Computed values

r2SCAN gives neutral O in an interstitial position in rock-salt magnesium sulfide (32-atom simulation cell, Mg-rich chemical potentials) (remark: doubtful) an energy of formation of -0.74 eV.

PBE gives neutral H in an interstitial position in TaCu [#166] (32-atom simulation cell, Cu-rich chemical potentials) an energy of formation of -0.16 eV.

PET-OMat-S+D3(BJ) (machine-learned potential) gives the neutral S self-interstitial in molybdenite (molybdenum disulfide) [#194] (24-atom simulation cell, S-rich chemical potentials) an energy of formation of 2.43 eV.

PBE predicts that a neutral Te vacancy defect (site 1 of 4) in indium(III) telluride [#71] (30-atom simulation cell, In-rich chemical potentials) has an energy of formation of 0.36 eV.

WC predicts that a neutral Sb-on-As antisite defect (next to 3 In and 3 Sb) in SbIn2As3 [#187] (supercell size: 24 atoms, reference: pure elements) (remark: doubtful: it includes the strain energy of another functional's geometry) has an energy of formation of 0.33 eV.

PBEsol predicts that neutral H in an interstitial position in hafnium silicate [#65] (supercell size: 24 atoms, reference: pure elements) has an energy of formation of 0.68 eV.

PET-OMat-S (machine-learned potential) gives a neutral Si vacancy defect (next to 5 Si, 2 Ti and 3 V) in TiVSi4 [#13] (supercell size: 24 atoms, reference: pure elements) an energy of formation of 2.02 eV.

MACE-MPA-0 (machine-learned potential) predicts that a neutral B interstitial in YAl2 [Fd-3m] (24-atom cell, Y-rich) has an energy of formation of 2.00 eV.

r2SCAN gives a neutral Mo-on-W antisite (site 3 of 3) in W3MoO12 [P4] (32-atom cell, from the pure elements) (remark: doubtful: it includes the strain energy of another functional's geometry) an energy of formation of 0.86 eV.

LDA predicts that neutral N in an interstitial position in cubic Laves phase SrPd2 (24-atom simulation cell, Pd-rich chemical potentials) (remark: doubtful: it includes the strain energy of another functional's geometry) has an energy of formation of 0.28 eV.

PBE predicts that a neutral N vacancy defect (site 1 of 4) in InGa3Al2N6 [#146] (supercell size: 24 atoms, reference: pure elements) (remark: doubtful: it includes the strain energy of another functional's geometry) has an energy of formation of 3.72 eV.

r2SCAN gives neutral He in an interstitial position in CuAu-ordered copper indium diselenide (supercell size: 32 atoms, reference: pure elements) an energy of formation of 0.64 eV.

PET-OMat-S (machine-learned potential) predicts that a neutral Zr-on-Hf antisite defect in HfZrSe2Te2 [#10] (supercell size: 24 atoms, reference: pure elements) (remark: doubtful: it includes the strain energy of another functional's geometry) has an energy of formation of -0.09 eV.

SCAN gives a neutral O vacancy defect (site 1 of 3) in RuIr3O8 [#65] (supercell size: 24 atoms, reference: pure elements) (remark: doubtful: it includes the strain energy of another functional's geometry) an energy of formation of 4.05 eV.

PBE predicts that a neutral N vacancy defect in Hf2TiCN2 [#139] (supercell size: 30 atoms, reference: pure elements) (remark: doubtful) has an energy of formation of 3.25 eV.

vdW-DF-cx predicts that a neutral W vacancy defect (site 1 of 2) in VW2N3 [#38] (supercell size: 30 atoms, reference: pure elements) (remark: doubtful: it includes the strain energy of another functional's geometry) has an energy of formation of -1.84 eV.

r2SCAN predicts that a neutral Ge-on-Si antisite defect (next to 3 Si and 1 Sn) in Si3GeSn2 [#156] (supercell size: 24 atoms, reference: pure elements) has an energy of formation of -0.15 eV.

SevenNet-l3i5 (machine-learned potential) predicts that neutral F in an interstitial position in Ba2HfZrO6 [#123] (supercell size: 30 atoms, reference: pure elements) has an energy of formation of -0.32 eV.

PBE gives a neutral Al vacancy defect (next to 2 As and 2 P) in Al3PAs2 [#44] (supercell size: 30 atoms, reference: pure elements) an energy of formation of 4.57 eV.

vdW-DF2 predicts that a neutral Cu vacancy defect in Li4AgCuBi2 [#160] (supercell size: 32 atoms, reference: pure elements) (remark: doubtful: it includes the strain energy of another functional's geometry) has an energy of formation of -0.81 eV.

MACE-MPA-0 (machine-learned potential) predicts that a neutral Si vacancy defect in ScInSi2O7 [#5] (supercell size: 33 atoms, reference: pure elements) has an energy of formation of 14.09 eV.

r²SCAN+D3(BJ) predicts that a neutral Zr vacancy defect (site 2 of 3) in Zr3PtS4Te4 [#6] (supercell size: 24 atoms, reference: pure elements) has an energy of formation of 6.02 eV.

r2SCAN predicts that a neutral Ru vacancy defect in RuCuAl4 [#166] (supercell size: 24 atoms, reference: pure elements) has an energy of formation of 1.83 eV.

r²SCAN+rVV10 predicts that neutral C in an interstitial position in ruthenium dioxide [#136] (24-atom simulation cell, Ru-rich chemical potentials) (remark: doubtful: it includes the strain energy of another functional's geometry) has an energy of formation of 3.08 eV.

PBE predicts that a neutral P vacancy defect (site 1 of 2) in Ga4NP3 [#115] (supercell size: 32 atoms, reference: pure elements) has an energy of formation of 2.82 eV.

SevenNet-0 (machine-learned potential) gives a neutral Ti vacancy defect in ZrTi3N4 [#221] (supercell size: 32 atoms, reference: pure elements) an energy of formation of 3.38 eV.

MACE-MPA-0 (machine-learned potential) gives a neutral Cd vacancy defect (site 1 of 3) in MgCd [#156] (24-atom simulation cell, Mg-rich chemical potentials) an energy of formation of 0.37 eV.

PBE gives a neutral Pd-on-Pt antisite defect in PtPdSe4 [#14] (supercell size: 24 atoms, reference: pure elements) (remark: doubtful: it includes the strain energy of another functional's geometry) an energy of formation of 0.01 eV.

MACE-MPA-0+D3(BJ) (machine-learned potential) gives a neutral Se vacancy defect in SnSSe [#186] (biaxial ε_∥ = +1.6%, (0001) plane in the ordered lattice's basis, cell size 24 atoms, μ_i at pure-element values) an energy of formation of 1.49 eV.

PBE gives a neutral O vacancy defect (next to 1 W) in tungsten trioxide [#63] (32-atom simulation cell, W-rich chemical potentials) (remark: doubtful) an energy of formation of 1.20 eV.

PBE gives a neutral S vacancy (next to 1 Hf and 2 Sn) in HfSnS4 [Imma] (24-atom cell, from the pure elements) an energy of formation of 0.93 eV.

LDA predicts that a neutral S vacancy defect (site 2 of 3) in Mo2S3Se [#31] (supercell size: 24 atoms, reference: pure elements) has an energy of formation of 3.81 eV.